Simulation summary

Task: estimate the r2SCAN+rVV10 result for NaHoSe2 [R-3m].
Answer: mean Bader charge (Na) 0.86 e, mean Bader charge (Ho) 1.90 e and mean Bader charge (Se) -1.38 e

Task: estimate the r2SCAN+U result for Ba₄Bi₃CuO₁₂ [#139].
Answer: mean Bader charge (Ba) 1.61 e, mean Bader charge (Bi) 2.47 e, mean Bader charge (Cu) 1.19 e and mean Bader charge (O) -1.25 e